DFT results

Q: What does r2SCAN give for imiterite (Ag2HgS2) (P2_1/c)?
A: The elastic constant (C46) is 3.0 GPa.